| Compound | Space group | Method | Remark | ω_max(Γ) [cm^-1] |
|---|---|---|---|---|
| AlGa5P3N3 | P3m1, #156 | PBEsol | without LO-TO splitting | 628 |
| Bi2TeO6 | Ccce | PBEsol | without LO-TO splitting | 734 |
| Al3InN3As | Pm, #6 | PET-OMAD-S (machine-learned potential) | without LO-TO splitting | 712 |
| Cs3SO4H | P-43m, #215 | AM05 | without LO-TO splitting | 1034 |